Q: What does DFT (r2SCAN) give for Rh2Cu5 intermetallic [C2/c, #15]?
A: The absorption cross section per unit volume of a small sphere in water from 400 to 700 nm is 14 μm²/μm³ and the absorption cross section per unit volume of a small sphere in water from 700 to 1350 nm is 3.6 μm²/μm³.

Q: What does DFT (r2SCAN) give for CaNi2In2 intermetallic [C2/m, #12]?
A: The absorption cross section per unit volume of a small sphere in water from 400 to 700 nm is 24 μm²/μm³ and the absorption cross section per unit volume of a small sphere in water from 700 to 1350 nm is 5.3 μm²/μm³.

Task: estimate the DFT (r2SCAN) result for Ba2Ge3 [Imm2].
Answer: absorption cross section per unit volume of a small sphere in water from 400 to 700 nm 13 μm²/μm³ and absorption cross section per unit volume of a small sphere in water from 700 to 1350 nm 7.2 μm²/μm³

Task: estimate the DFT (r2SCAN) result for TlAg6O8(NO3) [Fmm2, #42].
Answer: absorption cross section per unit volume of a small sphere in water from 400 to 700 nm 17 μm²/μm³ and absorption cross section per unit volume of a small sphere in water from 700 to 1350 nm 12 μm²/μm³